{"compound": "Ba2SnTcO6", "space_group": "P4/mmm", "method": "r2SCAN", "calculated E_gap [eV]": 0.8}